short-circuited Ir(111)/Hf₀.₅Zr₀.₅O₂(111)/Ir(111) capacitor with the film in the ferroelectric Pca2_1 phase, 6 cation planes thick, ordered alloy, fcc Ir strained to fit the film, abrupt single-domain model, polarization counted from cubic fluorite, with 1/2 N added for each outermost cation at its top interface, polarized toward the top interface by RPBE on r2SCAN+rVV10 geometries (remark: the same calculation in HSE06 missed its lab check) => electron barrier (interface that the polarization points away from) 1.92 eV, electron barrier (interface that the polarization points toward) 2.06 eV, hole barrier (interface that the polarization points away from) 2.22 eV, hole barrier (interface that the polarization points toward) 2.08 eV
RhAl/Zn₀.₆₇Mg₀.₃₃O/RhAl stack in short circuit ((0001)-oriented wurtzite film, Rh-terminated (001) electrodes), 8-cation-layer monodomain film, minority cations ordered in zigzag chains, sharp interfaces, CsCl-structure RhAl electrodes strained to the film lattice by PBEsol with a finer k-mesh on r2SCAN+rVV10 geometries (remark: the same calculation in HSE06 missed its lab check; the electrode is strained by up to 5.8%; a band edge may be pinned at the Fermi level) => electron barrier (interface that the polarization points away from) -0.02 eV, electron barrier (interface that the polarization points toward) 0.26 eV, hole barrier (interface that the polarization points away from) 1.64 eV, hole barrier (interface that the polarization points toward) 1.36 eV
wurtzite-structured Al₀.₈₆Sc₀.₁₄N(0001) thin film with nitrogen-terminated WN(0001) top and bottom electrodes shorted together, 8-cation-layer monodomain film, minority cations ordered in zigzag chains, sharp interfaces, NiAs-structure WN electrodes strained to the film lattice by PBEsol with a finer k-mesh on r2SCAN+rVV10 geometries (remark: the same calculation in HSE06 missed its lab check; an electrode reconstructed) => electron barrier (interface that the polarization points away from) 2.61 eV, electron barrier (interface that the polarization points toward) 2.93 eV, hole barrier (interface that the polarization points away from) 0.80 eV, hole barrier (interface that the polarization points toward) 0.48 eV
(0001)-oriented wurtzite AlN between shorted (111)-oriented platinum electrodes, 8 cation planes thick, fcc Pt strained to fit the film, abrupt single-domain model, with 1 N removed and 1 O added for each outermost cation at its top interface, polarized toward the top interface by r2SCAN+rVV10 (remark: the same calculation in HSE06 missed its lab check; an electrode reconstructed) => electron barrier (interface that the polarization points away from) 3.38 eV, electron barrier (interface that the polarization points toward) 0.73 eV, hole barrier (interface that the polarization points away from) 1.46 eV, hole barrier (interface that the polarization points toward) 4.11 eV
a shorted capacitor of polar (Pca21) ZrO2 (001) between W(110) electrodes, 8 cation planes thick, bcc W strained to fit the film, abrupt single-domain model, polarization counted from cubic fluorite, with 1/2 O added for each outermost cation at its top interface, polarized toward the top interface by TASK on r2SCAN+rVV10 geometries (remark: the same calculation in HSE06 missed its lab check) => electron barrier (interface that the polarization points away from) 1.83 eV, electron barrier (interface that the polarization points toward) 1.55 eV, hole barrier (interface that the polarization points away from) 3.30 eV, hole barrier (interface that the polarization points toward) 3.58 eV
a shorted capacitor of polar (Pca21) ZrO2 (001) between V-ended VN(111) electrodes, 8 cation planes thick, rock-salt VN strained to fit the film, abrupt single-domain model, polarization counted from cubic fluorite by PBEsol on r2SCAN+rVV10 geometries (remark: the same calculation in HSE06 missed its lab check; the electrode is strained by up to 5.0%) => electron barrier (interface that the polarization points toward) 1.30 eV
a shorted capacitor of polar (Pca21) HfO2 (111) between Ru(0001) electrodes, 6 cation planes thick, hcp Ru strained to fit the film, abrupt single-domain model, polarization counted from cubic fluorite, with 1/2 N added for each outermost cation at its top interface, polarized away from the top interface by RPBE on r2SCAN+rVV10 geometries (remark: the same calculation in HSE06 missed its lab check) => electron barrier (interface that the polarization points away from) 2.31 eV, electron barrier (interface that the polarization points toward) 2.14 eV, hole barrier (interface that the polarization points away from) 2.23 eV, hole barrier (interface that the polarization points toward) 2.39 eV
monoclinic P21/c HfO₂ (001) sandwiched between O-terminated IrO₂(100) electrodes under short-circuit conditions, 8 cation planes thick, clamped to the polar phase's lattice, twofold axis a along the polar phase's long axis, rutile IrO2 strained to fit the film, abrupt single-domain model by PBEsol on r2SCAN+rVV10 geometries (remark: the same calculation in HSE06 missed its lab check; the electrode is strained by up to 5.1%; an electrode reconstructed) => electron barrier (mean of both interfaces) 2.25 eV, hole barrier (mean of both interfaces) 1.79 eV
(001)-oriented polar orthorhombic HfO₂ (space group Pca2_1) between short-circuited titanium-terminated TiN(111) electrodes, 8 cation planes thick, rock-salt TiN strained to fit the film, abrupt single-domain model, polarization counted from cubic fluorite, with 1/2 O removed for each outermost cation at its top interface, polarized toward the top interface by r2SCAN+rVV10 (remark: the same calculation in HSE06 missed its lab check; electrons in the film probably pin an interface's barrier) => electron barrier (interface that the polarization points away from) 1.01 eV, electron barrier (interface that the polarization points toward) 0.35 eV, hole barrier (interface that the polarization points away from) 3.92 eV, hole barrier (interface that the polarization points toward) 4.58 eV
WZ Al₀.₈₆Sc₀.₁₄N(0001) between (0001)-oriented cobalt plates with no voltage across them, ordered-alloy slab of 8 cation planes, minority cations forming zigzag chains, hcp Co strained to be commensurate with the slab, abrupt single-domain approximation by r2SCAN+rVV10 (remark: the same calculation in HSE06 missed its lab check; an electrode reconstructed) => electron barrier (interface that the polarization points away from) 1.82 eV, electron barrier (interface that the polarization points toward) 2.01 eV, hole barrier (interface that the polarization points away from) 2.09 eV, hole barrier (interface that the polarization points toward) 1.90 eV
short-circuited Pd(001)/PbZr₀.₅Ti₀.₅O₃(001)/Pd(001) capacitor with a tetragonal P4mm film, 16 cation planes thick, ending in (Zr,Ti)O2 below and PbO above, ordered alloy, fcc Pd strained to fit the film, single domain, polarized away from the top interface by LDA on r2SCAN+rVV10 geometries (remark: the same calculation in HSE06 missed its lab check; an interface reacted) => electron barrier (interface that the polarization points away from) 1.49 eV, electron barrier (interface that the polarization points toward) 0.33 eV, hole barrier (interface that the polarization points away from) 0.85 eV, hole barrier (interface that the polarization points toward) 2.01 eV
a shorted capacitor of tetragonal (P4mm) PbZr0.5Ti0.5O3 (001) between Rh-ended RhAl(001) electrodes, 17 cation planes thick, ending in PbO, ordered alloy, CsCl-type RhAl strained to fit the film, abrupt single-domain model by RPBE on r2SCAN+rVV10 geometries (remark: the same calculation in HSE06 missed its lab check; the electrode is strained by up to 5.2%) => electron barrier (interface that the polarization points away from) 1.29 eV, electron barrier (interface that the polarization points toward) 0.82 eV, hole barrier (interface that the polarization points away from) 1.20 eV, hole barrier (interface that the polarization points toward) 1.68 eV
(001)-oriented polar orthorhombic ZrO₂ (space group Pca2_1) between short-circuited nitrogen-terminated HfN(111) electrodes, abrupt monodomain MFM stack, ferroelectric of 8 cation layers, rs-HfN strained to its lattice, P with respect to cubic fluorite by TASK on r2SCAN+rVV10 geometries (remark: the same calculation in HSE06 missed its lab check; an electrode reconstructed) => electron barrier (interface that the polarization points away from) 2.32 eV, electron barrier (interface that the polarization points toward) 2.27 eV, hole barrier (interface that the polarization points away from) 2.81 eV, hole barrier (interface that the polarization points toward) 2.85 eV
(0001)-oriented wurtzite AlN between shorted (111)-oriented niobium electrodes, sharp-interface monodomain model, 8 cation planes, Nb (bcc, Im-3m) strained to the film's in-plane cell by r2SCAN+rVV10 (remark: the same calculation in HSE06 missed its lab check; an electrode reconstructed) => electron barrier (interface that the polarization points away from) 2.46 eV, electron barrier (interface that the polarization points toward) 2.68 eV, hole barrier (interface that the polarization points away from) 2.47 eV, hole barrier (interface that the polarization points toward) 2.26 eV
a shorted capacitor of polar (Pca21) Hf0.5Zr0.5O2 (001) between Re(0001) electrodes, 8 cation planes thick, ordered alloy, hcp Re strained to fit the film, abrupt single-domain model, polarization counted from cubic fluorite by TASK on r2SCAN+rVV10 geometries (remark: the same calculation in HSE06 missed its lab check; the electrode is strained by up to 5.5%) => electron barrier (interface that the polarization points away from) 1.85 eV, electron barrier (interface that the polarization points toward) 2.85 eV, hole barrier (interface that the polarization points away from) 3.52 eV, hole barrier (interface that the polarization points toward) 2.52 eV
wurtzite Al₀.₆₇Sc₀.₃₃N (0001) film on a Mo(110) bottom contact and under an Al(111) top contact, electrodes shorted, 8 cation planes thick, ordered alloy with zigzag chains of the rarer cation, bcc Mo and fcc Al strained to fit the film, abrupt single-domain model, polarized away from the top interface by PBEsol with a finer k-mesh on r2SCAN+rVV10 geometries (remark: the same calculation in HSE06 missed its lab check; an electrode reconstructed) => electron barrier (interface that the polarization points away from) 0.78 eV, electron barrier (interface that the polarization points toward) 1.20 eV, hole barrier (interface that the polarization points away from) 2.14 eV, hole barrier (interface that the polarization points toward) 1.72 eV